DFT results

| Compound | Case | Method | Remark | Reaction threshold energy from thermochemistry at 0 K [eV] |
|---|---|---|---|---|
| gas-phase dissociative electron attachment e⁻ + MoOCl(NEtMe) → MoOCl + NEtMe⁻ | - | B2GP-PLYP-D3(BJ)//ωB97X-D3(BJ) | not checked against measurements; a ground state's spin is unsure | 2.94 |
| the gas-phase dissociative electron attachment e⁻ + PS2 → PS⁻ + S | - | PBE0-D3(BJ)//ωB97X-D3(BJ) | not checked against measurements | 1.70 |
| gas-phase electron–GaH2F collision process yielding the GaHF⁺ fragment ion, a neutral H atom and 2 free electrons | - | ωB97M-V//ωB97X-D3(BJ) | not checked against measurements | 11.23 |
| the gas-phase dissociative ionization e⁻ + RuBr(CO)4 → RuBr(CO)3 + CO⁺ + 2 e⁻ | - | B2GP-PLYP-D3(BJ)//ωB97X-D3(BJ) | not checked against measurements | 15.25 |
| gas-phase dissociative ionization e⁻ + C5Me5H → C5Me5⁺ + H + 2 e⁻ | parent molecule: pentamethylcyclopentadiene | B2GP-PLYP-D3(BJ)//ωB97X-D3(BJ) | this method's mean absolute error is over its lab check's limit | 9.99 |
| GaI + Cl⁻ channel of DEA to gaseous GaClI | - | ωB97M-V//ωB97X-D3(BJ) | not checked against measurements | -1.42 |
| gas-phase electron-impact dissociative ionization e + Hf(SiH3)Cl3 → HfCl3⁺ + SiH3 + 2e | - | CCSD(T)//ωB97X-D3(BJ) | not checked against measurements | 10.45 |
| gas-phase ion-pair formation e⁻ + Fe(chd)(CO)2 → Fe(chd)(CO)⁻ + CO⁺ + e⁻ | chd: 1,3-cyclohexadiene | PBE0-D3(BJ)//ωB97X-D3(BJ) | not checked against measurements; the double hybrid and the other functionals disagree; a ground state's spin is unsure | 14.27 |